Simulation summary

| crystal | space group | case | functional | remark | result | observed |
|---|---|---|---|---|---|---|
| Cs2NaFeBr6 | I4/mmm | neutral Br vacancy, 30-atom cell, from the pure elements | DFT (r2SCAN) | not the ground state | E_form 1.37 eV | - |
| Sr-Au-In compound Sr2AuIn3 | Cm, no. 8 | - | DFT (r2SCAN) | - | a-axis length 11.61 Å; b lattice parameter 4.901 Å; lattice parameter c 7.962 Å | - |
| As2 Ca1 Ga2 O7 | R32, no. 155 | neutral As monovacancy (V_As), cell size N_atoms = 36 | r²SCAN+D4 | - | calculated largest E_g near the Fermi energy 3.226 eV; calculated energy separation between the highest filled and lowest empty states 0.396 eV | - |
| As3 Ga1 In5 Sb3 | Pmm2, no. 25 | In-site Si (Si_In) (site 5 of 5), substituted fraction x = 1/10 | PET-OMat-S (machine-learned potential) | - | ΔE_sub 0.88 eV | - |
| Ag3 Si1 Te4 | I-42m, no. 121 | Si-site Al (Al_Si), substituted fraction x = 1/5 | r²SCAN+SOC | doubtful: it includes the strain energy of another functional's geometry | ΔE_sub -0.81 eV | - |
| Ni-Au-Cu compound NiAu5Cu6 | Cmmm, no. 65 | (0 1 0) face, 5.8 Å slab | HISS | - | calculated E_g 0.00 eV | - |
| In1 Mg2 N4 Sb1 | Pmn2_1, no. 31 | Sb-site As (As_Sb), substituted fraction x = 1/4 | DFT (r2SCAN) | - | a-axis length 6.775 Å; b lattice parameter 5.906 Å; lattice parameter c 5.451 Å; ⟨d⟩ from the doped site to its 4 NNs 1.822 Å; relative change in volume per atom -2.088 % | - |
| rock-salt ZnO | Fm-3m, no. 225 | Zn-site Ge (Ge_Zn), substituted fraction x = 1/16 | DD-r²SCANH | doubtful | calculated largest E_g near the Fermi energy 1.583 eV | undoped ZnO (hexagonal): band gap = 3.2 eV (300 K, direct) |
| Ta-Fe-Pd compound TaFePd14 | P4/mmm, no. 123 | Pd-site Pt (Pt_Pd) (site 4 of 5), substituted fraction x = 1/28 | DFT (PBEsol) | - | ΔE_sub -0.21 eV | - |
| Sr-Mg-Cu compound SrMgCu10 | Pmmm, no. 47 | neutral Cu monovacancy (V_Cu) (site 4 of 5), cell size N_atoms = 24 | OFR2 | - | DOS within ~0.4 eV of E_F 0.346 states/eV per atom | - |
| Sr2PtNi3Sb4 (strontium platinum nickel antimonide) | P-4m2, no. 115 | neutral Sb monovacancy (V_Sb) (site 2 of 3), 30-atom supercell, referenced to the pure elements | DFT (PBEsol) | - | E_form 1.72 eV | - |
| Sc2NiAl4Ge2 (scandium nickel aluminum germanide) | I4/mmm, no. 139 | (0 0 1) face, 9.3 Å slab | DFT (PBEsol) | - | surface energy 1.14 J m-2 | - |